{"formula": "TiSi2", "sg": "Fddd, No. 70", "case": "randomly placed Ir atoms on Ti sites, 2.9 per 100 lattice sites, or 9% of the Ti sites", "xc": "DFT (PBEsol)", "N(EF) [states/(eV atom)]": 0.33}
{"formula": "W", "sg": "Im-3m, No. 229", "case": "randomly placed Ir atoms on W sites, 3.0 per 100 lattice sites", "xc": "LDA on PBEsol geometries", "N(EF) [states/(eV atom)]": 0.59}
{"formula": "CuAl2", "sg": "I4/mcm, No. 140", "case": "randomly placed Mg atoms on Al sites, 2.9 per 100 lattice sites, or 4% of the Al sites", "xc": "r²SCAN on PBEsol geometries", "N(EF) [states/(eV atom)]": 0.32}
{"formula": "Al3Hf", "sg": "I4/mmm, No. 139", "case": "free-standing 0.81 nm thick (101) film, D022 structure, 9 atomic layers, both faces Al-terminated and cut 0.90 Å above the next Al layer", "xc": "PBEsol + non-self-consistent spin-orbit coupling on rescaled r²SCAN geometries", "remark": "partly reconstructed from the ideal cut", "N(EF) [states/(eV atom)]": 0.245}
{"formula": "NiAl", "sg": "Pm-3m, No. 221", "case": "randomly placed Nb atoms on Al sites, 6.1 per 100 lattice sites, or 12% of the Al sites, begun with parallel moments", "xc": "DFT (PBEsol)", "N(EF) [states/(eV atom)]": 0.50}